DFT results

- monoclinic ZrO2 [P21/c], Al on Zr's site next to a vacancy of O, charge 0, spin 1/2, on the O site with 3 Zr at a mean 2.09 Å, about C1 symmetry, nucleus: Zr with 6 O at 2.04 to 2.29 Å, 3.45 Å from the atom with the most spin: DD-PBE0 on HSE06 geometries (remark: hardly checked against measurements for such a metal; the orbital term is left out, and may be large; the isotropic part lacks core polarization) anisotropic component (A∥ − A_iso)/2 of the ⁹¹Zr hyperfine tensor -11.2 MHz
- hafnia (HfO2) [Pca21, #29], Zr-Zr pair (Zr_Hf–Zr_Hf), charge -1, spin 1/2, about C1 symmetry, nucleus: Zr with 7 O at 2.08 to 2.40 Å, part of the defect, 3.23 Å from the atom with the most spin: r2SCAN on HSE06 geometries (remark: hardly checked against measurements for such a metal; the electron may be partly the host's own; the orbital term is left out, and may be large; the isotropic part lacks core polarization; in a test radical the isotropic part was over 25% off the all-electron value) anisotropic component (A∥ − A_iso)/2 of the ⁹¹Zr hyperfine tensor -7.90 MHz